Within DFT-r2SCAN, Mn24Ta5 [#217] is found to have a bulk elastic modulus of 83 GPa.

MnRhSn [#194] was studied in r2SCAN + SOC, where its magnetic anisotropy constant K equals 1.22 MJ/m³, its magnetic anisotropy energy (MAE) equals 0.38 meV per magnetic atom, its anisotropy field Ba equals 3.2 T, its magnetic hardness parameter equals 1.29, its theoretical maximum energy product equals 183 kJ/m³ and its net spin magnetization equals 0.96 T.

Within r2SCAN shifted to the HSE06 gap, SrUO4 [Pbcm] is found to have a real part of the refractive index for E ∥ a at 589 nm of 2.08, a refractive index at 589 nm for light polarized along b of 2.04 and a c-axis refractive index at 589 nm of 2.05.

Within r2SCAN+rVV10, C6H16CaN14O10 [#2] is found to have an electron effective mass at 30° from [111] of 15 m_0.

Within r2SCAN+rVV10, C2H5Li2NO6S [#33] is found to have an average electron effective mass of 4.80 m_0.

Within DFT-r2SCAN, Ag4Ga2In [#65] is found to have a CIELAB lightness L* of 88, a CIELAB a* of -1, a CIE b* of 0.00 and a C* value in CIELAB color space of 1.

Within DFT-r2SCAN, Mn3CoAs4 [P2/m] is found to have a local magnetic moment on Co of 1.19 Bohr magnetons.

IrMgNi [#74] was studied in DFT-r2SCAN, where its bulk modulus B equals 173 GPa.